Compound  Case  Functional  Remark  Result
a Ge dangling bond (backed by three O) with added F near the interface of nitrided GeO2 on Ge(001)  5.1 Å into the amorphous GeO2 from interface 1  r2SCAN meta-GGA  one site in one model; the defect moves or rebonds away from this site; the site was built around H, so may be tight; a lower structure may be missing; not checked against measurements  binding energy relative to an isolated F atom with the Fermi level at the Ge valence band maximum (positive = bound) 5.25 eV; energy gained on binding a free fluorine atom when the Fermi level lies at germanium mid-gap 5.38 eV
F added to a threefold-coordinated Si atom (bonded to three C) near the interface of SiO2 with the polar surfaces of 4H-SiC (model 2)  0.8 Å deep in 4H-SiC, interface 1, Si-face (0001) 4H-SiC/SiO2  HSE06 hybrid DFT  one site in one model; the site was built around H, so may be tight; a lower structure may be missing; not checked against measurements  binding energy E_b referenced to an isolated F atom, positive for a bound state, with the defect charge unchanged at 0 6.01 eV; binding energy with respect to free atomic fluorine (positive when bound) for E_F at the valence band edge of 4H-SiC 4.24 eV; F binding energy E_b (free-atom reference, positive if bound, E_F at 4H-SiC midgap) 5.80 eV; F binding energy E_b (free-atom reference, positive if bound, E_F at the 4H-SiC CBM) 5.80 eV
O vacancy with added F near the interface of La-doped HfO2/SiO2 on Si(001)  0.2 Å into the amorphous HfO2 from interface 2, the first interface of SiO2 with HfO2  HSE06 hybrid DFT  one site in one model; includes a wider rearrangement of the stack; a lower structure may be missing; not checked against measurements  binding energy relative to an isolated F atom with the Fermi level at the Si valence band maximum (positive = bound) 3.96 eV; energy gained on binding a free fluorine atom when the Fermi level lies at silicon mid-gap 4.52 eV; binding energy relative to an isolated F atom with the Fermi level at the Si conduction band minimum (positive = bound) 5.09 eV
Al on Ga's site with added F near the interface of amorphous Al2O3 on amorphous InGaZnO4  2.2 Å into the amorphous InGaZnO4 from interface 1  r2SCAN meta-GGA  one site in one model; not checked against measurements  binding energy E_b referenced to an isolated F atom, positive for a bound state, with the defect charge unchanged at 0 2.39 eV
(N_O + F) near the a-SiO2/a-InGaZnO4 interface (model 2)  d_int = 6.4 Å (in a-InGaZnO4, from interface #1)  r2SCAN meta-GGA  one site in one model; a nearby site is lower; a lower state of another sort isn't counted; includes a wider rearrangement of the stack; not checked against measurements  binding energy E_b referenced to an isolated F atom, positive for a bound state, with the defect charge unchanged at +1 3.81 eV
V_O with added F near the a-HfO2/a-In2O3 interface  d_int = 0.6 Å (in a-In2O3, from interface #1)  HSE06 hybrid DFT  one site in one model; not checked against measurements  binding energy E_b referenced to an isolated F atom, positive for a bound state, with the defect charge unchanged at +1 5.38 eV
V_O with added F near the a-HfO2/a-InGaZn4O7 interface  d_int = 1.8 Å (in a-HfO2, from interface #1)  r2SCAN meta-GGA  one site in one model; the defect moves or rebonds away from this site; a lower structure may be missing; not checked against measurements  binding energy of F relative to a free F atom (positive if bound), Fermi level at the VBM of amorphous InGaZn4O7 2.76 eV; energy released on binding a free F atom, with the Fermi level at mid-gap of amorphous InGaZn4O7 3.42 eV; energy required to remove the F atom to a free atom, with the Fermi level at the CBM of amorphous InGaZn4O7 4.08 eV
V_O with added F near the a-HfO2/a-In3GaZn2O8 interface  d_int = 1.2 Å (in a-In3GaZn2O8, from interface #1)  HISS  one site in one model; the defect moves or rebonds away from this site; a lower structure may be missing; not checked against measurements  binding energy of F relative to a free F atom (positive if bound), Fermi level at the VBM of amorphous In3GaZn2O8 2.25 eV; energy released on binding a free F atom, with the Fermi level at mid-gap of amorphous In3GaZn2O8 3.85 eV